DFT results

ordered Ga0.2Al0.8P [No. 82]; DFT-PBEsol; calculated smallest valence-to-conduction band gap at the same k-point 1.932 eV
PtAl4Sn [No. 123]; HSE12s; incompressibility 93 GPa
NbRuNiCu [No. 47]; DFT (LDA) (remark: doubtful: the average over energy may be far from the value at the Fermi level itself, and can even change the other way); density of states within about 0.2 eV of the Fermi energy 0.267 states/eV per atom
ZrAg2 [No. 139], on the lattice of YAg2; DFT-r2SCAN (remark: without LO-TO splitting); highest Γ-point phonon frequency 148 cm⁻¹
Cd2MgS3 [No. 186]; DFT (LDA); calculated band gap 1.40 eV
Na2CaSnSTe3 [No. 8], +3% biaxial strain in the (100) plane; DFT-PBEsol; volume per atom 37.2 A^3/atom
Na2ScSbS4 [No. 10]; revTPSS (remark: doubtful: it includes the strain energy of another functional's geometry); formation enthalpy -1.27 eV atom⁻¹
ScPt2Pb [No. 225], on the lattice of ScCo2Pb; r2SCAN+rVV10; density of states within about 0.2 eV of the Fermi energy 0.423 states/eV per atom; Fermi-surface average of v_F 7.205 10⁵ m/s